Simulation summary

compound; space group; system; theory; remark; result
SrMgAg₂In₂; P3̄m1; -; DFT (r2SCAN); -; formation energy from the elements -0.32 eV atom⁻¹
Ti₂SnPtS₈; P3m1; neutral Sn_S (site 5 of 8), 36-atom cell; r2SCAN+rVV10; -; "M_tot per cell 0.001 Bohr magnetons; largest local spin magnetic moment μ_spin 0.000 Bohr magnetons"
NbWS3Se; Pm; sheet, 1 layer; HISS; doubtful; work function Φ 5.89 eV
PtNi₂Cu₃; Cm; (010)-oriented surface, 3.9 Å film; DFT (r2SCAN); doubtful; surface energy 2.00 J/m^2